Compound	Symmetry	Theory	Remark	Magnetic moment [μB per atom]
rhombohedral Ga₂BaLi₂Ge₂	R-3m, rhombohedral	r2SCAN	-	0.00
CoGaAl	Cmmm	r2SCAN	-	0.00
CoSnO4	P2/m	r2SCAN+U+rVV10	-	0.00
tetragonal MoCoNiS₄	P-42m, tetragonal	r2SCAN+rVV10	-	0.43
Cs3OsO4	I4/mmm	r2SCAN	the magnetic order is undecided	0.12
monoclinic AlIrMn₂	Pm, monoclinic	r2SCAN	the magnetic order is undecided	0.00
monoclinic Ru₂ZrO₇	C2/c, monoclinic	r2SCAN+rVV10	-	0.00
orthorhombic CoO₂H	Pnma, orthorhombic	r2SCAN+rVV10	-	0.00
NbGe3	P2	r2SCAN	-	0.00
tetragonal Zn₁₁Cd₁₆Au₄Ag₁₈S₁₀	P-4m2, tetragonal	r2SCAN+rVV10	-	0.00
triclinic CuLa₃O₅	P-1, triclinic	r2SCAN	-	0.00
monoclinic BiP₂O₆F	P2₁/c, monoclinic	r2SCAN+rVV10	-	0.00
tetragonal RhMo₄B₄	P-4m2, tetragonal	r2SCAN	the magnetic order is undecided	0.11
tetragonal Fe₁₇K₁₃O₃₂	I-4, tetragonal	r2SCAN+U	-	0.08
triclinic Fe₂Ta₃Si	P-1, triclinic	r2SCAN	-	0.00
orthorhombic Cu₂Bi₂O₅	Pbcm, orthorhombic	r2SCAN+rVV10	-	0.00
orthorhombic AuLaO₃	Pnma, orthorhombic	HSE06	-	0.00
triclinic Cu₂KCl₄F	P-1, triclinic	r2SCAN	the magnetic order is undecided	0.00
orthorhombic In₂Pt₅Ba	Pnma, orthorhombic	r2SCAN	-	0.00
Sn2Te2S	R-3m	rev-vdW-DF2	-	0.00
monoclinic Ni₂GeTe₅	P2₁/m, monoclinic	r2SCAN+rVV10	-	0.00
tetragonal TaBaNS₂	P4mm, tetragonal	r2SCAN+rVV10	-	0.00
La7Zr5Os3O28	R-3m	r2SCAN	-	0.00
Ni3Pd2Cu	P4/mmm	r2SCAN	the magnetic order is undecided	0.42